First-principles data

HSE06 ΔSCF predicts that a Si atom (bonded to 1 H at 1.49 Å and 3 Si at 2.31 to 2.33 Å; bonded to the added H; 2.1 Å into the Si from the interface) at a Si vacancy with added H (charge 0; spin moment 1 μB; 3.0 Å into the Si from the interface) in a stack of SiO2/Si(001) (model 3) (remark: atoms' shifts narrowly missed their lab check; one small model of the interface; the mean of any spin-split line; atoms move off their sites; the frozen core made Si's shifts 12% too large in test molecules) has a Si 2p CLS vs. the average BE inside defect-free Si of -0.16 eV.